formula  system  theory  remark  electric quadrupole coupling constant C_Q of the O-17 nucleus [MHz]
am-InGaZnO4  O atom (bonded to 2 In, 1 Ga and 1 Zn; 3.22 Å from the defect) at an O vacancy with one H 2.4 Å away (charge -1; as H on metal; the missing O was bonded to 3 In and 1 Ga; the metals nearest to the vacant site are Ga at 1.4 Å, In at 1.9 Å, In at 2.1 Å, In at 2.5 Å and Ga at 3.4 Å)  LAK on r²SCAN geometries  such values missed their lab check; a learned potential made the glass; it may ionize in a larger cell; metals trap two of the electrons, and in HSE06 such forms are almost never as stable as charge +1  2.08
amorphous InGaO_x (In/Ga = 1/1)  O atom (bonded to 2 In and 1 Ga at 1.90 to 2.14 Å), melt-quench model no. 6, without defects  HSE06 on r²SCAN geometries  such values missed their lab check; a learned potential made the glass  6.23